First-principles data

Task: estimate the r2SCAN meta-GGA result for cleavage through a sheet of Cu on Pt sites in the (111) plane of Pt in Fm-3m (3.72 Cu per nm² or 1 per 4 primitive cells of the plane, neutral cell, cut between atomic planes 2.27 Å apart) (remark: not checked against measurements; a lower, probably false magnetic state was set aside).
Answer: W<sub>sep</sub>(with Cu) − W<sub>sep</sub>(pure) per Cu atom for rigid cleavage 0.44 eV, peak tensile stress in unrelaxed cleavage 28.9 GPa and relative shift of the maximum traction from the pure-crystal value 5.8 %